Calculated properties

Q: What does optB88-vdW//rev-vdW-DF2 give for C2H5 adsorbed on Mo(110) precovered with 3.6 PF3 per nm² (1.12 nm² cell) (remark: the same calculation in rev-vdW-DF2 missed its lab check on clean surfaces)?
A: The formation energy (reference species: CH4(g), H2(g)) is 0.25 eV and the adsorption energy relative to that on the clean surface (positive = destabilized) is -0.24 eV.

Task: estimate the r2SCAN+rVV10 result for the reaction B-N-H* + SiH2Cl2 → B-N-SiH2Cl* + HCl (next cycle's ligand exchange; following N-H* + BCl3 → N-BCl2* + HCl and then N-BCl2* + NH3 → N-BCl(NH2)* + HCl and then N-BCl(NH2)* + NH3 → N-B(NH2)2* + HCl; the grafted B is bonded to one NH of the surface) on β-Si3N4(0001) with 6.0 NH2 and 6.0 NH per nm² (1.50 nm² cell) (remark: this method missed its lab check on barriers).
Answer: E_a (from the adsorbed state) 0.46 eV, E_TS relative to the separated reactants -0.21 eV, reverse activation barrier E_a,r with respect to the adsorbed products 0.75 eV and overall activation energy (maximum energy increase from any state to any later state, including desorption) 1.20 eV

Task: estimate the r2SCAN with HSE06 band edges result for a calcium dopant on a hafnium site (CaHf) in ordered Hf0.5Zr0.5O2 [Cmmm, orthorhombic] (dopant-favourable growth limit, (Δμ_Ca, Δμ_Hf) = (-5.74, -9.21) eV with respect to the elements) (remark: the host itself is unstable; the chemical potentials are unsure; not checked against measurements).
Answer: formation energy at the VBM for charge state -2 5.20 eV and formation energy ΔE_f with the Fermi level at the center of the bandgap -0.10 eV

Q: What does HSE06 on r2SCAN geometries give for a Zn atom (bonded to 4 O; 3.75 Å from the defect) at an O vacancy (charge +2; the missing O was bonded to 2 In and 2 Zn; nearest metals In at 2.4 Å, In at 2.4 Å, Zn at 2.6 Å, Zn at 3.4 Å and Zn at 3.5 Å) in amorphous indium gallium zinc oxide with an atomic ratio of In:Ga:Zn = 2:1:3 (remark: such values missed their lab check; a learned potential made the glass)?
A: The ⁶⁷Zn quadrupole coupling C_Q (eQV_zz/h) is 21.8 MHz.

Task: estimate the DFT-PBEsol result for the band of the torsion of OH bonded to Si (one mode per cell) at the reacting site after the step O-HfCl3* + iPrOH → O-HfCl2(OiPr)* + HCl (earlier: HfCl4 binds at O-H and loses Cl as HCl) on α-cristobalite SiO2(101) with a single-silanol density of 4.9 nm⁻² (cell area 1.6 nm²) (remark: not checked against measurements; another conformer than in r2SCAN+rVV10; the product may have lower forms; rough, from few k-points).
Answer: IR intensity per cell summed over both in-plane directions 69 km/mol

Q: What does RPBE//rev-vdW-DF2 give for Al/Ru-terminated RuAl(110) with adsorbed CH3C(C)CH3 (remark: the same calculation in rev-vdW-DF2 missed its lab check)?
A: The formation energy (reference species: CH4(g), H2(g)) is 3.93 eV.

Q: What does DLPNO-CCSD(T)/CBS//B3LYP-D4 plus ωB97M-V/SMD solvation give for the Si–Si cleavage step in silicon wet etching by aqueous HF2⁻ with NH4⁺ (cluster model SiF3-SiH3) (reactants plus 3 explicit H2O, preformed etchant complex conc. 1 M, associative mechanism) (remark: this method missed its lab check)?
A: The G(TS1) − G(separated reactants) for Si–F bond formation with H transfer at 25 °C is 27.1 kJ/mol, the G_rel of the 1st intermediate (adduct, T = 25 °C, referenced to separated reactants) is -4.1 kJ/mol, the ΔG(separated reactants → TS2) for Si–F bond formation with transfer of H at 25 °C is 24.0 kJ/mol, the Gibbs free energy change from the separated reactants to the second intermediate, an adduct, at 25 °C is 11.5 kJ/mol, the Gibbs energy of the third transition state relative to the separated reactants (Si-Si breaks and H transfer, 25 °C) is 62.5 kJ/mol and the Gibbs free energy of the product complex relative to the separated reactants at 25 °C is -151.4 kJ/mol.

Q: What does DFT-r2SCAN give for the oxygen-germanium pair (O_i–Ge_Zr) in monoclinic ZrO2 [P21/c, monoclinic] (charge 0, at a 4-fold site of O, C1 symmetry, local vibrational mode: the only one, mainly a stretch of O-O) (remark: the structure may be metastable in r2SCAN)?
A: The modal KE fraction (O neighbor, 1.43 Å from defect O) is 0.54 and the KE(defect O)/KE(mode) is 0.45.